Calculated properties

When the reaction Zr(CH3CH(CH2)CH3)CpCl2* + H* → ZrCpCl2* + CH3CH(CH3)CH3* on Al-terminated D023-ZrAl3(110) is calculated with harmonic transition-state theory on RPBE//rev-vdW-DF2, the log10(kf/s⁻¹) at 200 °C, per site at unit coverages is 9.1, the log10(kf/s⁻¹) at 300 °C, per site at unit coverages is 9.8, the log10(kf/s⁻¹) at 400 °C, per site at unit coverages is 10.4 and the base-10 logarithm of the per-site reverse rate constant in s⁻¹ at 300 °C and unit coverages is -5.4.
We ran r2SCAN+rVV10 on the reaction Sn(NMe2)* + 3 F* → Sn vacancy + SnF3(NMe2)(g) at a top Sn atom (originally bonded to 5 O and 1 F) on surface-fluorinated rutile-type SnO₂(110) with an areal F density of 9.3 nm⁻² (1.29 nm² cell) (remark: not checked against measurements; a ligand is more a radical than an anion; electrons also move or pair; its electronic state is in doubt; sensitive to the slab's thickness) and found that its desorption energy of the etching product is 6.42 eV.
We ran rev-vdW-DF2 on r2SCAN+rVV10 geometries on the reaction Si-O + H2S → Si-SH + H-O of one molecule with one Si-O bond in phosphosilicate glass with one P to eight Si (modelled as Si32P4O74) (at one 1.62 Å bond picked for a low transition state, with the attacked Si bonded to 4 O, and the leaving O to 2 Si at an angle of 132° to the bond) (remark: the same calculation in r2SCAN+rVV10 missed its lab check on reaction energies; the glass is a bond-switching model) and found that its energy of the product minus that of the free molecule plus the empty glass is 0.42 eV.
When an O atom (bonded to 1 In, 1 Ga and 1 Zn; to 2 In, 1 Ga and 1 Zn without the defect; 2.81 Å from the defect) at an O vacancy (charge +2; the missing O was bonded to 3 In; nearest metals In at 2.1 Å, In at 2.2 Å, In at 2.4 Å, Ga at 3.2 Å and In at 3.3 Å) in non-crystalline InGaZnO₄ is calculated with LAK on r2SCAN geometries (remark: such values missed their lab check; a learned potential made the glass; the sign means little, as η is near 1), the ¹⁷O quadrupole coupling constant (C_Q) is -3.42 MHz.
When the etch step (*O)3SiF + HCl(g) + H2O(g) → (*O)2SiClF + *OH + H2O(g) (HCl breaking the Si-O back bond, with H2O as the proton's relay) on α-cristobalite SiO2(101) with 4.9 single silanols per nm² (1.63 nm² cell) is calculated with HSE06-D3(BJ)//r2SCAN+rVV10 with a CCSD(T) cluster correction (remark: not checked against measurements; a proton is already shared or passed in the adsorbed state), the pre-reaction coadsorption energy of the two molecules (negative values indicate binding) is -1.11 eV.
We ran r2SCAN+rVV10 on a ferroelectric Pca2_1 Hf₀.₅Zr₀.₅O₂(001) film sandwiched between O-terminated RuO₂(100) electrodes under short-circuit conditions (8 cation planes thick, ordered alloy, rutile RuO2 strained to fit the film, abrupt single-domain model, polarization counted from cubic fluorite, with 1/2 N added for each outermost cation at its top interface) (remark: not checked against measurements) and found that its top-contact voltage for zero energy difference between opposite polarizations, to linear order is 0.68 V.
When a single Fe atom adsorbed on clean InAs(110) is calculated with PBEsol (remark: the same calculation in r2SCAN+rVV10 missed its lab check on metal adatoms; the adatom is metastable, as it's lower once it enters or rearranges the surface; it lies within the top layers, so is no ordinary adatom; functionals disagree on its spin), the adsorption energy relative to the free atom (negative = bound) is -3.108 eV.
When the Ge_Ga-Fe_Ga associate in beta-Ga₂O₃ (C2/m, #12) (charge 0, spin 2, on the Ga site with 4 O at a mean 1.84 Å and the Ga site with 6 O at a mean 2.00 Å, about C1 symmetry, nucleus: O with 3 Ga at 1.85 to 2.06 Å and 1 Fe at 2.09 Å, 2.09 Å from the atom with the most spin, mean of 2 alike) is calculated with r2SCAN on HSE06 geometries, the net unpaired spin inside the atomic Voronoi polyhedron is 0.048 electrons.
When the aqueous conversion of [ReO3(H2PO4)(H2O)2] (distorted octahedral, singlet, ligand bound by 1 phosphoryl O, protonated at phosphoryl O ×2) to [ReO3(H2PO4)(H2O)] (trigonal bipyramidal, singlet, ligand bound by 1 phosphoryl O, protonated at phosphoryl O ×2) (balanced by liquid water; ligand, in any protonation state: phosphate) is calculated with ωB97M-V/SMD//B3LYP-D4 with no outer waters (remark: not checked against measurements), the standard Gibbs energy difference (products − reactants) at 25 °C is 8.2 kJ/mol.
We ran r2SCAN on a Zn atom (neighbours O at 1.79, 1.82 and 2.11 Å; nearest metal Zn at 3.02 Å; 2.32 Å from the defect) at an O vacancy (charge +2; the missing O was bonded to 5 Zn; nearest metals Zn at 2.3 Å, Zn at 2.3 Å, Zn at 2.4 Å, Zn at 2.6 Å and Zn at 2.7 Å) in amorphous Ga-Zn oxide (Ga:Zn = 1:5) (remark: such values missed their lab check; a learned potential made the glass; includes a lasting rearrangement of the glass) and found that its nuclear quadrupole coupling constant C_Q of ⁶⁷Zn is -53.6 MHz and its asymmetry ηQ of the quadrupole coupling tensor is 0.81.
We ran r2SCAN+rVV10//rev-vdW-DF2 on Ru(acac)3 adsorbed on Al-terminated RuAl(100) precovered with 22.3 Ru per nm² (1.61 nm² cell, acac: acetylacetonate) (remark: the same calculation in rev-vdW-DF2 missed its lab check on clean surfaces; the search may have missed a lower arrangement of the layer) and found that its adsorbate binding energy (negative = attractive) is -7.58 eV.
We ran rev-vdW-DF2 on Zr(NEtMe)4 adsorbed on bare Al(111) (coverage 0.69 per nm², intact) (remark: the same calculation in r2SCAN+rVV10 missed its lab check) and found that its electronic adsorption energy ΔE_ads, exothermic negative is -1.67 eV.
We ran r2SCAN+rVV10 on Cd_W point defect in suspended monolayer 2H-WS₂ (remark: such values missed their lab check) and found that its transition level ε(+/0) measured from the VBM is 0.13 eV, its transition level ε(+/0) measured down from the CBM is 1.85 eV, its defect level ε(+1/0) with respect to the vacuum level is -5.82 eV, its transition level ε(0/−) measured from the VBM is 1.17 eV, its transition level ε(0/−) measured down from the CBM is 0.81 eV and its defect level ε(0/-1) with respect to the vacuum level is -4.79 eV.
We ran transition-state theory on HSE06-D3(BJ)//r2SCAN+rVV10 on the reaction SiH2Cl2(g) + H* → SiH2Cl* + HCl(g) (exchange with a surface group; the molecule's Cl atom bonds to the surface group's H atom, and the rest of the molecule stays on the surface) at a surface Ga atom on hydrogen-covered GaN(0001) (H on three top atoms in four, 1.05 nm² cell) (remark: not checked against measurements; the products lie above the transition state) and found that its log10 of the rate in s⁻¹ per unoccupied site for gas-phase reactant at 1 Torr crossing the barrier at 700 °C is 1.4, its log10 of the rate in s⁻¹ per unoccupied site for gas-phase reactant at 1 Torr crossing the barrier at 900 °C is 1.5, its log10 of the rate in s⁻¹ per unoccupied site for gas-phase reactant at 1 Torr crossing the barrier at 1100 °C is 1.7, its log10 of the rate constant in s⁻¹ from an intermediate at 700 °C is 7.1, its log10 of the rate constant in s⁻¹ from an intermediate at 900 °C is 8.0 and its log10 of the rate constant in s⁻¹ from an intermediate at 1100 °C is 8.7.
We ran r2SCAN+rVV10 on an adsorbed indium cluster of 6 atoms on clean RuO₂(110) (unreacted with the surface) (remark: this method missed its lab check; a larger cell may hold a lower, longer shape; the slab's magnetism may be an artefact) and found that its ΔE(upright or heaped − flat-lying) is 0.51 eV.
When octafluorocyclobutane adsorbed on hydroxylated bixbyite In2O3(111), with 3.4 bridging OH per nm² (coverage 0.56 per nm², intact) is calculated with rev-vdW-DF2//r2SCAN+rVV10 (remark: not checked against measurements), the electronic adsorption energy ΔE_ads, exothermic negative is -0.36 eV.
We ran r2SCAN with a full core hole on an O atom (of a hydroxyl; neighbours Ga at 2.03 Å (which has 5 O), In at 2.22 Å (6 O), In at 2.23 Å (5 O); H at 0.963 Å; 0.96 Å from the defect) at interstitial H (charge +1; as a hydroxyl; nearest metals Zn at 2.4 Å, Ga at 2.5 Å, Ga at 2.5 Å, In at 2.7 Å and In at 2.8 Å) in In-Ga-Zn oxide (amorphous, 1:4:1 metal atomic ratio) (1 eV broadening, energy scale calibrated to ZnO's measured peak) (remark: such values missed their lab check; a learned potential made the glass) and found that its E_onset (O K-edge, σ = 0.25 Mb) is 533.74 eV, its E_centroid (O K-edge XAS, 528–548 eV) is 539.84 eV, its energy of the 1st of 2 peaks in the oxygen K-edge X-ray absorption spectrum is 535.2 eV and its O K-edge photoabsorption peak location (no. 2 of 2) is 543.4 eV.
We ran HSE06-D3(BJ) on the band of the O-H stretch of hydrogen-bonded OH bonded to Si (3 modes per cell) at the reacting site before the step O-H* + HfCl4 → O-HfCl3* + HCl on β-Si₃N₄(0001) with OH and NH coverages of 6.0 and 6.0 nm⁻² (1.5 nm² cell) and found that its mean internuclear distance r of the bonds taking part in the stretch is 0.968 angstrom.
When the Nb_Hf-Al_Hf associate in monoclinic HfO₂ (charge -1, spin 1/2, about C1 symmetry, nucleus: Hf with 7 O at 2.04 to 2.26 Å, 3.47 Å from the atom with the most spin) is calculated with HSE06 (remark: hardly checked against measurements for such a metal; the isotropic part lacks core polarization), the ¹⁷⁷Hf principal hyperfine coupling constant (smallest in magnitude) is 5.61 MHz, the principal component of A(¹⁷⁷Hf) with the second-largest magnitude is 5.96 MHz and the ¹⁷⁷Hf principal hyperfine coupling constant (largest in magnitude) is 6.23 MHz.
We ran r2SCAN on cubic CoAl (Pm3̄m, #221) (in tension along [221], other stresses relaxed) (remark: run without spin, though a magnetic state lies lower at the highest stress) and found that its transverse strain along [11̄0] at 1% tensile strain is -0.1 %, its transverse strain along [11̄0] at 2.5% tensile strain is -0.3 %, its transverse strain along [11̄0] at 5% tensile strain is -0.6 %, its transverse strain along [11̄0] at 7.5% tensile strain is -0.8 %, its transverse strain along [11̄0] at 10% tensile strain is -1.1 % and its transverse strain along [11̄0] at 12.5% tensile strain is -1.3 %.
When an N vacancy (charge 0; spin moment 1 μB; 1.2 Å into the amorphous Si3N4 from the interface; nearest its centre are Si at 1.6 Å, Si at 1.8 Å and Si at 2.2 Å) in a stack of Si3N4 on Si(111) is calculated with PBEsol on HSE06 geometries (remark: atoms' shifts narrowly missed their lab check; one small model of the interface), the initial-state contribution to the defect-induced Si 2p binding-energy shift of an atom 1.6 Å from the defect's center is -0.12 eV, the initial-state contribution to the defect-induced Si 2p binding-energy shift of an atom 1.8 Å from the defect's center is 0.20 eV, the initial-state contribution to the defect-induced Si 2p binding-energy shift of an atom 2.2 Å from the defect's center is -0.28 eV, the defect-induced N 1s XPS binding energy shift in the initial-state approximation for the one atom of the lower-valued of 2 types located 2.7 Å from the center of the defect is 0.18 eV, the change in N 1s binding energy on introducing the defect (initial-state model, single atom, higher in value of 2 kinds of site 2.7 Å from the defect centre) is 0.32 eV and the initial-state contribution to the defect-induced Si 2p binding-energy shift of an atom 2.9 Å from the defect's center is 0.23 eV.
We ran r2SCAN on the Hᵢ-V_Sc associate in cubic Sc₂O₃ (charge 0, C1 symmetry) and found that its hydrogen–oxygen bond distance in the defect center is 0.981 angstrom, its H···O distance from the defect H atom to the nearest acceptor it points toward is 1.977 angstrom, its d(O–O) at the defect is 1.504 angstrom and its net μ_spin is 0 μB.
We ran HSE06 on the Si_Y-Al_Y associate in cubic Y₂O₃ (in its lowest form at each charge) (remark: not checked against measurements) and found that its formation energy relative to the unstrained crystal at -1.5% hydrostatic volume strain, charge -1, Fermi energy at the valence band edge is -123 meV, its formation energy relative to the unstrained crystal at +1.5% hydrostatic volume strain, charge -1, Fermi energy at the valence band edge is 99 meV, its formation energy shift for q = -1 at EF = EV under -2% in-plane biaxial strain on (001), energetically preferred orientation is -310 meV, its formation energy shift for q = -1 at EF = EV under +2% in-plane biaxial strain on (001), energetically preferred orientation is -10 meV, its formation energy at -1% strain under [110] uniaxial stress relative to the unstrained crystal, charge state -1, energetically most favourable orientation, Fermi level at the valence band maximum is -82 meV and its formation energy at +1% strain under [110] uniaxial stress relative to the unstrained crystal, charge state -1, energetically most favourable orientation, Fermi level at the valence band maximum is -17 meV.
When the vapor-phase conversion of WBr₅ and SiH₂Cl₂ into WBr₄Cl and SiH₂BrCl by exchange of ligands is calculated with ωB97X-D3(BJ), the W–Br bond distance (reacting bond, first reactant) is 2.39 angstrom, the Mayer bond order of the reacting W-Br bond in the first reactant is 1.20, the Hirshfeld charge of W in the first reactant is 0.39 e, the length of the silicon–chlorine bond that reacts in the second reactant is 2.04 angstrom, the Mayer's bond order for the reacting silicon-chlorine bond in the second-listed reactant is 1.18 and the Hirshfeld atomic charge q(Si) in the second reactant is 0.35 e.
When an O atom (bonded to 4 In; 2.96 Å from the defect) at an O vacancy (charge +2; the missing O was bonded to 3 In; nearest metals In at 2.5 Å, In at 2.6 Å, In at 2.9 Å, Ga at 3.1 Å and In at 3.2 Å) in indium gallium oxide (amorphous, 3 In per 1 Ga) is calculated with r2SCAN (remark: not checked against measurements; a learned potential made the glass; includes a lasting rearrangement of the glass; without the cell's charged background, about 0.2 eV higher per unit of positive charge; with the core hole its sign may differ), the initial-state O 1s core-level binding energy shift relative to the O average in the defect-free film is 0.52 eV and the initial-state chemical shift of the O 1s XPS binding energy from the same atom's defect-free value is 0.06 eV.
We ran ωB97X-D3(BJ) on RhH(PF₃)₃ + SiH₄ → RhH₂(SiH₃)(PF₃)₃ (gas phase, oxidative addition) and found that its d(Si–H) of the broken bond in the product is 2.51 angstrom, its Mayer bond order between the formerly bonded Si and H atoms in the product is 0.08, its product Rh-Si bond length (bond formed by the reaction) is 2.38 angstrom, its Mayer bond order between the newly bonded Rh and Si atoms in the product is 0.84, its product Rh-H bond length (bond formed by the reaction) is 1.59 angstrom and its Mayer bond order between the newly bonded Rh and H atoms in the product is 0.80.
When a top Fe atom (originally bonded to 5 F) carrying 3 CH3 (the surface has 3 F fewer) on 5-fold site on the FeF₃(011̄2) surface (1.33 nm² cell) is calculated with r2SCAN+rVV10 (remark: a state may be metastable; its electronic state is in doubt), the Bader charge on Fe is 1.55 e, the summed ligand Bader charge is 0.02 e, the Fe atom outward displacement is 2.32 angstrom, the shortest iron–surface bond length is 1.95 angstrom and the Nb(Fe–surface), remaining is 3.
When a Co_La center in hexagonal La₂O₃ (charge +3, spin 5/2, about Cs symmetry, nucleus: La with 7 O at 2.35 to 2.69 Å, 3.97 Å from the atom with the most spin, mean of 2 alike) is calculated with r2SCAN on HSE06 geometries (remark: hardly checked against measurements for such a metal; a lower, rearranged state exists; the isotropic part lacks core polarization), the isotropic part of the ¹³⁹La hyperfine tensor is 4.07 MHz and the anisotropic ¹³⁹La hyperfine coupling constant b (A∥ = a + 2b) is 1.01 MHz.
We ran ωB97M-V//r2SCAN+rVV10 on the ligand transfer F* + Zn(acac)2 → acac* + ZnF(acac), which hands acac to the added Al atom (originally bonded to 5 F) on α-AlF₃(011̄2) with an added AlF₃ monomer (1.92 nm² cell) (remark: not checked against measurements) and found that its initial-state adsorption energy E_ads (negative values indicate binding) is -2.23 eV and its reaction energy ΔE = E(separated products) − E(separated reactants), lowest-energy surface structure found is -0.35 eV.
We ran transition-state theory with Eckart tunneling on PW6B95-D3(BJ)//ωB97X-D3(BJ) on the gas-phase oxidative addition Ru(Me-amd)2(CO) + N2H4 → Ru(Me-amd)2(NH2)2(CO) (Me-amd: N,N'-dimethylacetamidinate) (remark: the same calculation in ωB97M-V missed its lab check on rates; spin-contaminated; may be far slower at low pressure) and found that its log10 k_HPL at 100 °C (k in cm³/molecule/s) is -35.5, its log10 k_HPL at 200 °C (k in cm³/molecule/s) is -31.3, its log10 k_HPL at 300 °C (k in cm³/molecule/s) is -28.3 and its log10 k_HPL at 400 °C (k in cm³/molecule/s) is -26.1.
We ran r2SCAN+rVV10//rev-vdW-DF2 on O–O bond cleavage (O₂* → 2 O*) on Ir(111) at a Cp precoverage of 1.9 per nm² (1.61 nm² cell) (remark: not checked against measurements; an adsorbed state may be short-lived; the layer has a lower arrangement that the search missed) and found that its ΔE_rxn (species adsorbed separately) is -2.50 eV.
We ran HSE06-D3//r2SCAN+rVV10 on WF₆ adsorbed on AlN(101̄0) with one OH on each top Al and one H on each top N (coverage 1.08 per nm², intact) (remark: not checked against measurements; partly dissociated, with a bond stretched by over 18%; the surface is metastable, as it has a lower form; at best metastable, as a reacted form is lower in r2SCAN+rVV10; a bond of the surface opens) and found that its electronic adsorption energy ΔE_ads, exothermic negative is -1.32 eV.